DFT results

crystal & symmetry & system & theory & result \\
\hline
Ta$_2$Nb$_2$CN$_3$ & #139 & - & DFT (r2SCAN) & cell parameter a 4.421 Å; c lattice constant 8.869 Å; crystal density 11.53 g cm⁻³; mean NN distance 2.191 Å; minimum distance from Ta to its nearest neighbors 2.211 Å; maximum distance from Ta to its first-shell neighbors 2.217 Å \\
lead(II) oxide (PbO) & - & 2D sheet & PBE0@PBE & computed band-gap energy 4.5 eV \\
HfSnS4 & P-3m1 & -1.2% biaxial strain in the (0001) plane & PBE0 & computed E$_g$ (direct) 3.201 eV \\
In$_8$AsPSb$_6$ & #44 & +0.75% uniaxial strain parallel to [100] & DFT (PBE) & strain energy E$_s$ 0.304 meV atom⁻¹; uniaxial stress σ (positive in tension) 0.365 GPa \\